Task: estimate the r²SCAN result for a hydroxyl's H at an O vacancy holding two H (charge +2) in non-crystalline In–Ga–Zn oxide with [In]:[Ga]:[Zn] = 2:1:3 (remark: such values missed their lab check, which had only other elements; a learned potential made the glass; some sites include a lasting rearrangement of the glass).
Answer: arithmetic mean of the ²H C_Q magnitudes at 7 sites 0.215 MHz, lower end of the range of ²H C_Q magnitudes at 7 sites 0.120 MHz, upper end of the range of ²H C_Q magnitudes at 7 sites 0.300 MHz and SD (1σ) of abs(C_Q) for ²H over 7 sites 0.066 MHz

Q: What does r2SCAN ΔSCF on HSE06 geometries give for a Si atom (bonded to 3 C at 1.89 to 1.97 Å and 1 Si at 2.59 Å; 1.9 Å from the defect's centre; 1.9 Å into the 4H-SiC from the interface) at a C vacancy (charge -2; 3.7 Å into the 4H-SiC from the interface) in a stack of 4H-SiC(1-100)/SiO2 interface structure (remark: atoms' shifts narrowly missed their lab check; one small model of the interface; the frozen core made Si's shifts 12% too large in test molecules)?
A: The ΔBE (Si 2p, same atom, with defect minus without) is -2.02 eV.

Task: estimate the LAK on r2SCAN geometries result for an In atom (bonded to 4 O; to 5 O without the defect; 2.51 Å from the defect) at an O vacancy (charge +2; the missing O was bonded to 1 In and 2 Ga; nearest metals Ga at 2.4 Å, In at 2.5 Å, Ga at 2.5 Å, In at 3.1 Å and Ga at 3.6 Å) in amorphous indium-gallium oxide (1:2 In:Ga) (remark: such values missed their lab check, which had only other elements; a learned potential made the glass; includes a lasting rearrangement of the glass).
Answer: nuclear quadrupole interaction constant C_Q(¹¹⁵In) -357 MHz

Q: What does r2SCAN+rVV10 with HSE06 band edges give for interstitial manganese (Mn_i) in AlSb (at the chemical-potential limit giving the lowest formation energy, Δμ(Mn) = -0.45 eV (elemental reference)) (remark: a lower state may be missing; the guest may have taken a host atom's site; not checked against measurements)?
A: The defect formation energy of the -1 charge state for E_F at the valence band edge is 3.87 eV.

Q: What does HSE give for a defect pair of interstitial copper and a lutetium-on-hafnium substitution (Cu_i–Lu_Hf) in monoclinic HfO2 [P21/c] (ground-state structure at each charge state q) (remark: the supercell may bias an open shell's anisotropy; not checked against measurements)?
A: The ΔE_f (q = +1, E_F = E_VBM) at a hydrostatic volume change ΔV/V_0 = -1.5% is 216 meV, the ΔE_f (q = +1, E_F = E_VBM) at a hydrostatic volume change ΔV/V_0 = +1.5% is -226 meV, the formation energy at -2% (001) biaxial strain relative to the unstrained crystal, charge state +1, Fermi level at the valence band maximum is 432 meV, the formation energy at +2% (001) biaxial strain relative to the unstrained crystal, charge state +1, Fermi level at the valence band maximum is -429 meV, the strain-induced shift in formation energy for charge state q = +1 with E_F at the valence band maximum, uniaxial stress along [100], ε = -1% is 97 meV and the strain-induced shift in formation energy for charge state q = +1 with E_F at the valence band maximum, uniaxial stress along [100], ε = +1% is -101 meV.

Q: What does PBE0-D3(BJ)/SMD//B3LYP-D4 give for the aqueous oxidation of the Si-Ge bond of SiH-Ge at a corner of a ten-atom cage cut from silicon and capped with H, as on a (111) face, with Si elsewhere (a cluster model of SiGe) by peracetic acid (3 additional explicit water molecules, 1 M etchant, single-step oxidation) (remark: this method missed its lab check; ωB97M-V's barriers for Ge and SiGe are far above those from measured etch rates)?
A: The maximum Gibbs energy rise from the reactants or any minimum to a later transition state at 25 °C is 106.5 kJ mol⁻¹ and the base-10 logarithm of the per-bond Eyring rate in s⁻¹ at 25 °C and an etchant concentration of 1 mol L⁻¹ is -5.9.

Task: estimate the r2SCAN on HSE06 geometries result for a defect pair of the aluminum vacancy and a scandium-on-aluminum substitution (VAl–ScAl) in AlN (charge -2, spin 1/2, about C1 symmetry, nucleus: N with 4 Al at 1.89 to 1.90 Å, 2.89 Å from the atom with the most spin).
Answer: e²Qq/h (¹⁴N) -0.05 MHz and N↑ − N↓ in the atom's Voronoi cell 0.037 electrons

Task: estimate the PBEsol on HSE06 geometries result for an iridium-on-titanium substitution (IrTi) in rutile (O2Ti) (charge +3, spin 1, about D2h symmetry, nucleus: Ti with 6 O at 1.84 to 2.10 Å, 3.08 Å from the atom with the most spin, mean of 2 alike) (remark: not checked against measurements; the ground state is unsure).
Answer: C_Q(⁴⁷Ti) 10.4 MHz

Task: estimate the r²SCAN result for a Ga atom (bonded to 4 O; 3.59 Å from the defect) at an O vacancy (charge +2; the missing O was bonded to 3 Ga; nearest metals Ga at 2.4 Å, Ga at 2.7 Å, Ga at 2.8 Å, Ga at 3.0 Å and Ga at 3.0 Å) in amorphous Ga2O3 (remark: such values missed their lab check; a learned potential made the glass).
Answer: gallium-71 quadrupolar coupling C_Q -6.2 MHz and quadrupolar asymmetry parameter η_Q 0.50

Task: estimate the PBEsol with a finer k-mesh on r2SCAN+rVV10 geometries result for a shorted capacitor of polar (Pca21) ZrO2 (001) between Mo(110) electrodes (8 cation planes thick, bcc Mo strained to fit the film, abrupt single-domain model, polarization counted from cubic fluorite, with 1 O removed for each outermost cation at its top interface, at the top electrode) (remark: the same calculation in r2SCAN+rVV10 missed its lab check; includes any change in the interface's bonding).
Answer: change in electron barrier height on polarisation reversal (pointing away from the electrode minus towards it) 0.65 eV

Task: estimate the GGA-PBEsol result for wurtzite Al0.75Sc0.25N with substitutional Si (2.08% of cations) and substitutional C (2.08% of anions) (cell relaxed to zero stress, single Al35Sc12SiCN47 SQS, lowest-energy polarization inversion path found with no imposed uniformity, 48 f.u.) (remark: not checked against measurements).
Answer: ferroelectric switching barrier 72.5 meV per formula unit

Task: estimate the r²SCAN result for AlP (F-43m) with Sn on 3.12% of the Al sites (7.6×10²⁰ cm⁻³) (periodic array of neutral dopants, at the undoped r2SCAN lattice, no spin-orbit coupling) (remark: not checked against measurements).
Answer: E_F relative to the CB edge 0.335 eV